Relaxed structures from a DFT study of SiBrN(CH3)2 adsorbed on Si-terminated C49-TiSi2(021) (axes a < c < b)

They can include metastable forms and reference structures, such as a clean host or a free molecule. Learned potentials proposed many of the starting structures, and made any amorphous part.

A slab (BrC2H6NSi61Ti30), relaxed in rev-vdW-DF2 with the first 50 atoms held:
101
Lattice="11.7086 0 0 -1.6479 11.592 0 0 0 25" pbc="T T F"
Si 1.822 2.099 6
Si 10.859 4.418 6
Si 8.188 6.736 6
Si 5.517 9.055 6
Si 2.845 11.373 6
Si 8.806 2.053 6.371
Si 6.135 4.371 6.371
Si 3.464 6.689 6.371
Si 0.793 9.008 6.371
Si 9.83 11.326 6.371
Ti 7.108 0.096 7.026
Ti 4.437 2.414 7.026
Ti 1.766 4.732 7.026
Ti -0.906 7.051 7.026
Ti 8.132 9.369 7.026
Ti 11.299 2.226 7.299
Ti 8.627 4.544 7.299
Ti 5.956 6.863 7.299
Ti 3.285 9.181 7.299
Ti 0.614 11.499 7.299
Si 9.6 0.269 7.954
Si 6.929 2.587 7.954
Si 4.258 4.906 7.954
Si 1.586 7.224 7.954
Si -1.085 9.543 7.954
Si 4.876 0.222 8.325
Si 2.205 2.541 8.325
Si -0.466 4.859 8.325
Si 8.571 7.177 8.325
Si 5.9 9.496 8.325
Si 0.732 0.844 9.162
Si 9.77 3.162 9.162
Si 7.098 5.481 9.162
Si 4.427 7.799 9.162
Si 1.756 10.117 9.162
Si 7.717 0.797 9.533
Si 5.045 3.115 9.533
Si 2.374 5.434 9.533
Si -0.297 7.752 9.533
Si 8.74 10.07 9.533
Ti 3.347 1.158 10.188
Ti 0.676 3.477 10.188
Ti 9.713 5.795 10.188
Ti 7.042 8.114 10.188
Ti 4.371 10.432 10.188
Ti 10.209 0.97 10.46
Ti 7.538 3.289 10.46
Ti 4.866 5.607 10.46
Ti 2.195 7.926 10.46
Ti -0.476 10.244 10.46
Si 5.846 1.338 11.13
Si 3.17 3.659 11.129
Si 0.503 5.973 11.133
Si 9.551 8.291 11.129
Si 6.853 10.604 11.159
Si 1.152 1.327 11.516
Si 10.19 3.642 11.513
Si 7.519 5.95 11.502
Si 4.817 8.25 11.49
Si 2.157 10.604 11.498
Si 8.714 1.952 12.317
Si 6.042 4.259 12.32
Si 0.704 8.899 12.322
Si 9.746 11.221 12.322
Si 3.382 6.616 12.418
Si 3.927 1.836 12.779
Si 1.261 4.141 12.796
Si 10.301 6.456 12.808
Si 7.691 8.772 12.807
Si 4.938 11.149 12.845
Ti 11.255 2.18 13.338
Ti 8.584 4.492 13.332
Ti 5.947 6.802 13.297
Ti 3.232 9.187 13.331
Ti 0.574 11.449 13.345
Ti 6.452 2.061 13.611
Ti 3.79 4.362 13.59
Ti 1.117 6.668 13.584
Ti 10.175 9.004 13.618
Ti 7.505 11.34 13.576
Si 8.506 7.055 14.345
Si 5.803 9.312 14.258
Si 4.723 0.172 14.367
Si 2.148 2.443 14.352
Si -0.539 4.76 14.35
Si 8.892 2.147 14.628
Si 6.216 4.476 14.638
Si 0.911 9.091 14.642
Si 9.911 11.43 14.636
Si 3.583 6.669 14.82
Si 3.684 8.808 15.768
N 5.483 9.263 16.201
H 5.052 11.35 16.313
H 6.146 7.266 16.514
H 6.7 10.882 16.837
C 5.637 10.593 16.852
C 6.248 8.255 16.978
H 7.314 8.533 16.998
Br 2.638 9.078 17.773
H 5.282 10.533 17.892
H 5.853 8.223 18.005

A slab (BrC2H6NSi61Ti30), relaxed in rev-vdW-DF2 with the first 50 atoms held:
101
Lattice="11.7086 0 0 -1.6479 11.592 0 0 0 25" pbc="T T F"
Si 1.822 2.099 6
Si 10.859 4.418 6
Si 8.188 6.736 6
Si 5.517 9.055 6
Si 2.845 11.373 6
Si 8.806 2.053 6.371
Si 6.135 4.371 6.371
Si 3.464 6.689 6.371
Si 0.793 9.008 6.371
Si 9.83 11.326 6.371
Ti 7.108 0.096 7.026
Ti 4.437 2.414 7.026
Ti 1.766 4.732 7.026
Ti -0.906 7.051 7.026
Ti 8.132 9.369 7.026
Ti 11.299 2.226 7.299
Ti 8.627 4.544 7.299
Ti 5.956 6.863 7.299
Ti 3.285 9.181 7.299
Ti 0.614 11.499 7.299
Si 9.6 0.269 7.954
Si 6.929 2.587 7.954
Si 4.258 4.906 7.954
Si 1.586 7.224 7.954
Si -1.085 9.543 7.954
Si 4.876 0.222 8.325
Si 2.205 2.541 8.325
Si -0.466 4.859 8.325
Si 8.571 7.177 8.325
Si 5.9 9.496 8.325
Si 0.732 0.844 9.162
Si 9.77 3.162 9.162
Si 7.098 5.481 9.162
Si 4.427 7.799 9.162
Si 1.756 10.117 9.162
Si 7.717 0.797 9.533
Si 5.045 3.115 9.533
Si 2.374 5.434 9.533
Si -0.297 7.752 9.533
Si 8.74 10.07 9.533
Ti 3.347 1.158 10.188
Ti 0.676 3.477 10.188
Ti 9.713 5.795 10.188
Ti 7.042 8.114 10.188
Ti 4.371 10.432 10.188
Ti 10.209 0.97 10.46
Ti 7.538 3.289 10.46
Ti 4.866 5.607 10.46
Ti 2.195 7.926 10.46
Ti -0.476 10.244 10.46
Si 3.176 3.649 11.135
Si 0.498 5.982 11.13
Si 9.537 8.289 11.135
Si 6.879 10.605 11.132
Si 5.836 1.337 11.154
Si 1.144 1.318 11.515
Si 10.187 3.642 11.515
Si 7.514 5.959 11.514
Si 4.837 8.273 11.511
Si 2.15 10.587 11.511
Si 8.718 1.945 12.325
Si 6.041 4.262 12.32
Si 3.366 6.575 12.324
Si 0.692 8.899 12.314
Si 9.737 11.217 12.34
Si 3.925 1.816 12.834
Si 1.252 4.171 12.772
Si 10.294 6.457 12.812
Si 7.621 8.771 12.822
Si 4.987 11.082 12.782
Ti 11.26 2.182 13.346
Ti 8.579 4.492 13.333
Ti 5.907 6.803 13.333
Ti 3.245 9.125 13.311
Ti 0.539 11.456 13.378
Ti 6.477 2.057 13.61
Ti 3.786 4.36 13.615
Ti 1.112 6.72 13.613
Ti 10.172 8.983 13.587
Ti 7.491 11.318 13.623
Si 2.061 2.498 14.341
Si 4.873 0.093 14.385
Si -0.522 4.762 14.359
Si 8.5 7.072 14.36
Si 5.805 9.392 14.353
Si 8.897 2.151 14.639
Si 6.217 4.461 14.632
Si 3.54 6.785 14.635
Si 0.873 9.088 14.718
Si 9.932 11.411 14.662
Si 1.316 11.539 15.774
H 3.352 9.466 16.543
N 1.256 9.815 16.537
H -0.831 9.957 16.95
C 2.487 9.329 17.205
H 2.379 8.258 17.439
C 0.086 9.58 17.425
Br 2.842 1.238 17.649
H -0.023 8.498 17.593
H 2.646 9.897 18.136
H 0.235 10.099 18.384

A slab (BrC2H6NSi61Ti30), relaxed in rev-vdW-DF2 with the first 50 atoms held:
101
Lattice="11.7086 0 0 -1.6479 11.592 0 0 0 25" pbc="T T F"
Si 1.822 2.099 6
Si 10.859 4.418 6
Si 8.188 6.736 6
Si 5.517 9.055 6
Si 2.845 11.373 6
Si 8.806 2.053 6.371
Si 6.135 4.371 6.371
Si 3.464 6.689 6.371
Si 0.793 9.008 6.371
Si 9.83 11.326 6.371
Ti 7.108 0.096 7.026
Ti 4.437 2.414 7.026
Ti 1.766 4.732 7.026
Ti -0.906 7.051 7.026
Ti 8.132 9.369 7.026
Ti 11.299 2.226 7.299
Ti 8.627 4.544 7.299
Ti 5.956 6.863 7.299
Ti 3.285 9.181 7.299
Ti 0.614 11.499 7.299
Si 9.6 0.269 7.954
Si 6.929 2.587 7.954
Si 4.258 4.906 7.954
Si 1.586 7.224 7.954
Si -1.085 9.543 7.954
Si 4.876 0.222 8.325
Si 2.205 2.541 8.325
Si -0.466 4.859 8.325
Si 8.571 7.177 8.325
Si 5.9 9.496 8.325
Si 0.732 0.844 9.162
Si 9.77 3.162 9.162
Si 7.098 5.481 9.162
Si 4.427 7.799 9.162
Si 1.756 10.117 9.162
Si 7.717 0.797 9.533
Si 5.045 3.115 9.533
Si 2.374 5.434 9.533
Si -0.297 7.752 9.533
Si 8.74 10.07 9.533
Ti 3.347 1.158 10.188
Ti 0.676 3.477 10.188
Ti 9.713 5.795 10.188
Ti 7.042 8.114 10.188
Ti 4.371 10.432 10.188
Ti 10.209 0.97 10.46
Ti 7.538 3.289 10.46
Ti 4.866 5.607 10.46
Ti 2.195 7.926 10.46
Ti -0.476 10.244 10.46
Si 5.845 1.335 11.137
Si 3.17 3.658 11.137
Si 0.498 5.97 11.125
Si 9.549 8.29 11.133
Si 6.864 10.61 11.137
Si 1.151 1.318 11.521
Si 10.187 3.64 11.516
Si 7.512 5.96 11.517
Si 4.85 8.276 11.517
Si 2.159 10.599 11.504
Si 8.712 1.944 12.323
Si 6.036 4.268 12.329
Si 0.703 8.896 12.302
Si 9.745 11.212 12.334
Si 3.385 6.627 12.408
Si 3.92 1.832 12.791
Si 1.249 4.134 12.804
Si 10.281 6.456 12.81
Si 7.659 8.777 12.779
Si 4.96 11.113 12.814
Ti 11.245 2.166 13.337
Ti 8.576 4.483 13.332
Ti 3.252 9.174 13.337
Ti 0.581 11.435 13.349
Ti 5.934 6.824 13.353
Ti 1.088 6.682 13.542
Ti 6.454 2.053 13.627
Ti 3.773 4.37 13.602
Ti 10.208 8.991 13.617
Ti 7.494 11.321 13.615
Si 4.768 0.147 14.345
Si 5.873 9.376 14.327
Si 2.13 2.433 14.354
Si -0.551 4.765 14.35
Si 8.491 7.099 14.364
Si 8.885 2.145 14.635
Si 6.214 4.467 14.645
Si 9.923 11.414 14.65
Si 0.896 9.022 14.714
Si 3.508 6.695 14.804
Si 3.372 8.83 15.825
N 1.632 9.03 16.562
H 1.806 11.146 16.721
H 1.229 6.955 16.799
C 1.404 10.3 17.296
C 1.119 7.89 17.364
H 0.321 10.445 17.434
H 0.05 8.048 17.576
Br 4.662 9.154 17.674
H 1.681 7.821 18.308
H 1.904 10.26 18.275

A slab (BrC2H6NSi61Ti30), relaxed in rev-vdW-DF2 with the first 50 atoms held:
101
Lattice="11.7086 0 0 -1.6479 11.592 0 0 0 25" pbc="T T F"
Si 1.822 2.099 6
Si 10.859 4.418 6
Si 8.188 6.736 6
Si 5.517 9.055 6
Si 2.845 11.373 6
Si 8.806 2.053 6.371
Si 6.135 4.371 6.371
Si 3.464 6.689 6.371
Si 0.793 9.008 6.371
Si 9.83 11.326 6.371
Ti 7.108 0.096 7.026
Ti 4.437 2.414 7.026
Ti 1.766 4.732 7.026
Ti -0.906 7.051 7.026
Ti 8.132 9.369 7.026
Ti 11.299 2.226 7.299
Ti 8.627 4.544 7.299
Ti 5.956 6.863 7.299
Ti 3.285 9.181 7.299
Ti 0.614 11.499 7.299
Si 9.6 0.269 7.954
Si 6.929 2.587 7.954
Si 4.258 4.906 7.954
Si 1.586 7.224 7.954
Si -1.085 9.543 7.954
Si 4.876 0.222 8.325
Si 2.205 2.541 8.325
Si -0.466 4.859 8.325
Si 8.571 7.177 8.325
Si 5.9 9.496 8.325
Si 0.732 0.844 9.162
Si 9.77 3.162 9.162
Si 7.098 5.481 9.162
Si 4.427 7.799 9.162
Si 1.756 10.117 9.162
Si 7.717 0.797 9.533
Si 5.045 3.115 9.533
Si 2.374 5.434 9.533
Si -0.297 7.752 9.533
Si 8.74 10.07 9.533
Ti 3.347 1.158 10.188
Ti 0.676 3.477 10.188
Ti 9.713 5.795 10.188
Ti 7.042 8.114 10.188
Ti 4.371 10.432 10.188
Ti 10.209 0.97 10.46
Ti 7.538 3.289 10.46
Ti 4.866 5.607 10.46
Ti 2.195 7.926 10.46
Ti -0.476 10.244 10.46
Si 5.823 1.348 11.13
Si 3.173 3.652 11.139
Si 0.499 5.973 11.133
Si 9.531 8.293 11.141
Si 6.884 10.607 11.113
Si 1.14 1.318 11.507
Si 10.183 3.643 11.514
Si 7.505 5.956 11.519
Si 4.832 8.238 11.494
Si 2.137 10.571 11.489
Si 8.718 1.952 12.326
Si 6.046 4.26 12.332
Si 3.363 6.556 12.322
Si 0.682 8.889 12.324
Si 9.73 11.216 12.32
Si 4.956 11.111 12.674
Si 1.248 4.143 12.803
Si 10.285 6.462 12.81
Si 3.917 1.837 12.876
Si 7.616 8.795 12.876
Ti 11.249 2.166 13.338
Ti 3.246 9.109 13.288
Ti 0.543 11.446 13.342
Ti 8.575 4.493 13.352
Ti 5.909 6.802 13.375
Ti 6.484 2.005 13.591
Ti 3.785 4.355 13.612
Ti 1.119 6.69 13.609
Ti 10.147 9.002 13.614
Ti 7.481 11.344 13.553
Si 5.688 9.482 14.317
Si 3.045 11.546 14.3
Si 2.087 2.458 14.377
Si -0.54 4.777 14.369
Si 8.493 7.08 14.379
Si 6.214 4.432 14.647
Si 3.541 6.764 14.642
Si 0.883 9.114 14.636
Si 9.907 11.412 14.639
Si 8.949 2.2 14.662
Si 7.058 0.251 15.452
N 3.594 11.503 16.162
H 4.977 2.019 16.343
H 3.692 9.4 16.441
C 4.745 1.102 16.904
H 3.652 1.026 17.024
C 3.331 10.292 16.969
H 2.249 10.188 17.153
Br 8.125 0.371 17.504
H 5.23 1.147 17.891
H 3.86 10.386 17.93

A slab (BrC2H6NSi61Ti30), relaxed in rev-vdW-DF2 with the first 50 atoms held:
101
Lattice="11.7086 0 0 -1.6479 11.592 0 0 0 25" pbc="T T F"
Si 1.822 2.099 6
Si 10.859 4.418 6
Si 8.188 6.736 6
Si 5.517 9.055 6
Si 2.845 11.373 6
Si 8.806 2.053 6.371
Si 6.135 4.371 6.371
Si 3.464 6.689 6.371
Si 0.793 9.008 6.371
Si 9.83 11.326 6.371
Ti 7.108 0.096 7.026
Ti 4.437 2.414 7.026
Ti 1.766 4.732 7.026
Ti -0.906 7.051 7.026
Ti 8.132 9.369 7.026
Ti 11.299 2.226 7.299
Ti 8.627 4.544 7.299
Ti 5.956 6.863 7.299
Ti 3.285 9.181 7.299
Ti 0.614 11.499 7.299
Si 9.6 0.269 7.954
Si 6.929 2.587 7.954
Si 4.258 4.906 7.954
Si 1.586 7.224 7.954
Si -1.085 9.543 7.954
Si 4.876 0.222 8.325
Si 2.205 2.541 8.325
Si -0.466 4.859 8.325
Si 8.571 7.177 8.325
Si 5.9 9.496 8.325
Si 0.732 0.844 9.162
Si 9.77 3.162 9.162
Si 7.098 5.481 9.162
Si 4.427 7.799 9.162
Si 1.756 10.117 9.162
Si 7.717 0.797 9.533
Si 5.045 3.115 9.533
Si 2.374 5.434 9.533
Si -0.297 7.752 9.533
Si 8.74 10.07 9.533
Ti 3.347 1.158 10.188
Ti 0.676 3.477 10.188
Ti 9.713 5.795 10.188
Ti 7.042 8.114 10.188
Ti 4.371 10.432 10.188
Ti 10.209 0.97 10.46
Ti 7.538 3.289 10.46
Ti 4.866 5.607 10.46
Ti 2.195 7.926 10.46
Ti -0.476 10.244 10.46
Si 5.849 1.338 11.126
Si 0.498 5.986 11.121
Si 9.538 8.293 11.132
Si 6.869 10.609 11.123
Si 3.169 3.651 11.152
Si 1.141 1.305 11.511
Si 10.181 3.653 11.508
Si 7.518 5.962 11.517
Si 4.847 8.283 11.516
Si 2.174 10.595 11.514
Si 8.716 1.952 12.313
Si 6.052 4.266 12.324
Si 3.373 6.592 12.321
Si 0.698 8.899 12.311
Si 9.758 11.24 12.395
Si 3.959 1.799 12.817
Si 1.221 4.178 12.8
Si 10.286 6.462 12.801
Si 7.62 8.782 12.79
Si 4.953 11.093 12.787
Ti 11.235 2.198 13.303
Ti 8.587 4.484 13.347
Ti 5.914 6.816 13.34
Ti 3.232 9.129 13.341
Ti 0.602 11.428 13.343
Ti 6.473 2.036 13.606
Ti 3.813 4.398 13.595
Ti 1.111 6.684 13.609
Ti 10.147 8.999 13.592
Ti 7.47 11.316 13.571
Si 4.843 0.083 14.346
Si 2.146 2.523 14.275
Si -0.583 4.789 14.361
Si 8.492 7.091 14.355
Si 5.822 9.411 14.352
Si 8.902 2.116 14.636
Si 6.226 4.462 14.639
Si 3.545 6.79 14.636
Si 0.85 9.091 14.624
Si 9.785 11.352 14.772
Si 1.044 1.311 15.936
H 3.697 1.989 16.734
N 2.267 0.432 16.812
H -0.602 10.331 17.157
C 3.41 1.145 17.378
H 4.274 0.463 17.456
Br -0.168 2.548 17.455
C 0.234 10.873 17.623
H 1.088 10.18 17.715
H 3.18 1.535 18.387
H -0.074 11.178 18.641
